Simulation summary

The reaction O-H* + AlCl3 → O-AlCl2* + HCl at a full inhibitor layer of (dimethylamino)trimethylsilane (bound by SiMe3(NMe2) + H* → SiC3H9* + C2H7N; 2.8 per nm²), less one molecule per cell, on a-SiO2 slab with 4.1 surface OH per nm² (1.45 nm² cell, gas at 10 Pa) was studied in transition-state theory on r2SCAN+rVV10 (remark: not checked against measurements; one patch of a glass that a learned potential made; the slab has a lower form; with estimated vibrations), where its decadic logarithm of the rate constant for release of the gaseous product from the surface in s⁻¹ at 250 °C equals 12.6 and its log10 of the reaction probability at 250 °C equals 0.0.